| compound | space group | case | method | remark | result |
|---|---|---|---|---|---|
| Ta₃LaO₉ | #62 | Ta_La defect | r2SCAN with HSE06 band edges | further charges may be stable | emission width at 300 K (hole capture at charge +1) 0.65 eV |
| TaSr₂N₃ | #36 | W_Ta defect | r2SCAN with HSE06 band edges | further charges may be stable | emission width at 300 K (hole capture at charge 0) 0.60 eV |